r2SCAN on r2SCAN+rVV10 geometries gives a surface Ru atom (bonded to H, O and 9 Ru; 1.1 Å below the adsorbate-free surface's top heavy atom; one of 2 alike) beside adsorbed atomic H on Ru(0001), with a quarter layer of O in hcp hollows (2×2) (coverage 0.99 per nm²) a ground-state Bader charge of Ru of 0.28 e and a Bader charge of Ru with the core hole (hole charge included) of -0.04 e.